Calculated properties

zircon-type hafnium orthosilicate, vacancy–F defect pair ($\mathrm{v_{O}}$–$\mathrm{F_{O}}$), charge -2, Cs symmetry
functional: HSE06 at r²SCAN's lattice
defect bond length d_F-Hf (shortest): 2.069 Å